{"compound": "tricarbonyl(1,3-cyclohexadiene)ruthenium adsorbed on bare Mo(110)", "system": "associative (non-dissociative) adsorption at 0.89 nm⁻²", "method": "vdW-DF2", "shortest bond from adsorbate C to surface Mo [Å]": 2.18}